A freestanding sheet of Pb4SO3 was studied in DFT (PBE) (remark: doubtful: the cell and its end members may not have kept one structure), where its E_mix (reference: PbO and PbS sheets of the same type) equals 119.2 meV per atom.